Calculated properties

orthorhombic CdCr2SeS3 (Imm2) by DFT-r2SCAN => average atomic basin volume of cadmium from Bader analysis 20.3 Å³, average atomic basin volume of chromium from Bader analysis 10.2 Å³, average atomic basin volume of selenium from Bader analysis 27.2 Å³, average atomic basin volume of sulfur from Bader analysis 24.4 Å³
Zr3CrAl3Ge2 (P-62m) by DFT-r2SCAN => mean Bader effective charge QB of Zr 1.31 e, mean Bader effective charge QB of Cr -1.51 e, mean Bader effective charge QB of Al 0.71 e, mean Bader effective charge QB of Ge -2.26 e